First-principles data

With PBEsol+DMFT, we obtain for Cr3Si-type Nb3Pt a largest local d moment surviving at long times in the paramagnet of 0.151 μ_B and a maximum instantaneous local moment of a d shell of 1.737 μ_B.
With PBEsol+DMFT, we obtain for neutral Fe_Al in FeAlSi in I4mm, #107 (27 atoms per supercell) a largest local d moment surviving at long times in the paramagnet of 1.660 μ_B and a maximum instantaneous local moment of a d shell of 2.117 μ_B.
Calculations on Mn_Co in CoCu6Al in R-3m, #166 (1/4 substitution) with PBEsol+DMFT yield a largest local d moment surviving at long times in the paramagnet of 3.491 μ_B and a maximum instantaneous local moment of a d shell of 3.623 μ_B.
Calculations on the (100) surface of ZrMnGe in I4/mmm (11.3 Å film) with PBEsol+DMFT yield a largest local d moment surviving at long times in the paramagnet of 3.787 μ_B and a maximum instantaneous local moment of a d shell of 3.881 μ_B.
With PBEsol+DMFT, we obtain for Zn_Mn (site 1 of 2) in Mn2FeCoN4 in I-4, #82 (1/8 substitution) a largest local d moment surviving at long times in the paramagnet of 1.189 μ_B and a maximum instantaneous local moment of a d shell of 2.264 μ_B.
Calculations on HfZr4MoN6 in P3m1, #156 with PBEsol+DMFT yield a largest local d moment surviving at long times in the paramagnet of 0.239 μ_B and a maximum instantaneous local moment of a d shell of 1.699 μ_B.
Calculations on the (1 0 0) facet of YFe4Si2 in P42/mnm, #136 (slab thickness = 3.5 Å) with PBEsol+DMFT yield a largest local d moment surviving at long times in the paramagnet of 2.195 μ_B and a maximum instantaneous local moment of a d shell of 2.559 μ_B.
With PBEsol+DMFT, we obtain for Mn3Ge2 in R-3m a largest local d moment surviving at long times in the paramagnet of 2.286 μ_B and a maximum instantaneous local moment of a d shell of 2.850 μ_B.
With PBEsol+DMFT, we obtain for PdPb2 in I4/mcm, #140 a largest local d moment surviving at long times in the paramagnet of 0.019 μ_B, a maximum instantaneous local moment of a d shell of 0.668 μ_B and a quasiparticle mass enhancement of 1.008.
Calculations on the (010) surface of MgZrNi2 in Amm2 (8.4 Å film) with PBEsol+DMFT yield a largest local d moment surviving at long times in the paramagnet of 0.087 μ_B, a maximum instantaneous local moment of a d shell of 1.004 μ_B and a quasiparticle mass enhancement of 1.164.
With PBEsol+DMFT, we obtain for Ir substituting for Co (next to 4 Mn and 8 Ni) in MnFeCo2Ni4 in P4/mmm (1 in 8) a largest local d moment surviving at long times in the paramagnet of 3.089 μ_B and a maximum instantaneous local moment of a d shell of 3.372 μ_B.
With PBEsol+DMFT, we obtain for Ni substituting for Si in Fe3Si in Fm-3m (1 in 8) a largest local d moment surviving at long times in the paramagnet of 2.334 μ_B and a maximum instantaneous local moment of a d shell of 2.608 μ_B.
Calculations on Ti2IrCo in R-3m, #166 with PBEsol+DMFT yield a largest local d moment surviving at long times in the paramagnet of 0.852 μ_B and a maximum instantaneous local moment of a d shell of 1.600 μ_B.
With PBEsol+DMFT, we obtain for HfVS4 in P-3m1, #164 a largest local d moment surviving at long times in the paramagnet of 0.912 μ_B and a maximum instantaneous local moment of a d shell of 1.920 μ_B.
Calculations on Ti3AuC in Pm-3m, #221 with PBEsol+DMFT yield a largest local d moment surviving at long times in the paramagnet of 0.127 μ_B and a maximum instantaneous local moment of a d shell of 1.583 μ_B.
With PBEsol+DMFT, we obtain for PdCoO2 delafossite a largest local d moment surviving at long times in the paramagnet of 0.096 μ_B and a maximum instantaneous local moment of a d shell of 1.030 μ_B.
Calculations on Ga_Cd in Cs2CdNiF6 in Fm-3m, #225 (1/4 substitution) with PBEsol+DMFT (remark: not the ground state) yield a largest local d moment surviving at long times in the paramagnet of 1.947 μ_B and a maximum instantaneous local moment of a d shell of 1.960 μ_B.
With PBEsol+DMFT, we obtain for neutral Va_V in Sr3VN3 in Cmcm, #63 (28 atoms per supercell) a largest local d moment surviving at long times in the paramagnet of 0.778 μ_B and a maximum instantaneous local moment of a d shell of 1.684 μ_B.
With PBEsol+DMFT, we obtain for TiAu4 in I4/m, #87 a largest local d moment surviving at long times in the paramagnet of 0.347 μ_B and a maximum instantaneous local moment of a d shell of 1.686 μ_B.
Calculations on CoTeBr in C2/m, #12 with PBEsol+DMFT yield a largest local d moment surviving at long times in the paramagnet of 0.018 μ_B and a maximum instantaneous local moment of a d shell of 1.355 μ_B.
Calculations on CoPt3Ni3 in Cm, #8 with PBEsol+DMFT yield a largest local d moment surviving at long times in the paramagnet of 1.480 μ_B, a maximum instantaneous local moment of a d shell of 1.892 μ_B and a quasiparticle mass enhancement of 2.665.
With PBEsol+DMFT, we obtain for NiCN2 in Cmcm, #63 a largest local d moment surviving at long times in the paramagnet of 1.700 μ_B and a maximum instantaneous local moment of a d shell of 1.789 μ_B.
With PBEsol+DMFT, we obtain for Sc2RuZn4 in P4/nmm, #129 a largest local d moment surviving at long times in the paramagnet of 0.037 μ_B and a maximum instantaneous local moment of a d shell of 1.377 μ_B.
Calculations on the (0 1 0) facet of CuMnBiSe3 in P21/m, #11 (slab thickness = 7.8 Å) with PBEsol+DMFT (remark: not the ground state) yield a largest local d moment surviving at long times in the paramagnet of 4.768 μ_B and a maximum instantaneous local moment of a d shell of 4.793 μ_B.
Calculations on NbW3Mo2C3 in P3m1 with PBEsol+DMFT yield a largest local d moment surviving at long times in the paramagnet of 0.069 μ_B and a maximum instantaneous local moment of a d shell of 1.748 μ_B.
Calculations on MgZrCo2 in Fm-3m, #225 with PBEsol+DMFT yield a largest local d moment surviving at long times in the paramagnet of 0.137 μ_B, a maximum instantaneous local moment of a d shell of 1.391 μ_B and a quasiparticle mass enhancement of 1.378.
With PBEsol+DMFT, we obtain for the (1 1 0) facet of FeF2 in C2/m, #12 (slab thickness = 6.5 Å) (remark: not the ground state) a largest local d moment surviving at long times in the paramagnet of 3.912 μ_B and a maximum instantaneous local moment of a d shell of 3.927 μ_B.
Calculations on τ-MnAl in P4/mmm with PBEsol+DMFT yield a largest local d moment surviving at long times in the paramagnet of 2.495 μ_B and a maximum instantaneous local moment of a d shell of 2.922 μ_B.
With PBEsol+DMFT, we obtain for HfTa3Mn2Au18 in I4mm, #107 a largest local d moment surviving at long times in the paramagnet of 3.846 μ_B and a maximum instantaneous local moment of a d shell of 3.900 μ_B.
Calculations on the (0 1 0) facet of MnAlB in C2/m, #12 (slab thickness = 4.4 Å) with PBEsol+DMFT yield a largest local d moment surviving at long times in the paramagnet of 2.481 μ_B and a maximum instantaneous local moment of a d shell of 2.920 μ_B.
With PBEsol+DMFT, we obtain for Ba2MnCrP4O14 in P1, #1 a largest local d moment surviving at long times in the paramagnet of 4.871 μ_B and a maximum instantaneous local moment of a d shell of 4.884 μ_B.
With PBEsol+DMFT, we obtain for AgCuO2 in P63/mmc, #194 a largest local d moment surviving at long times in the paramagnet of 0.592 μ_B and a maximum instantaneous local moment of a d shell of 1.009 μ_B.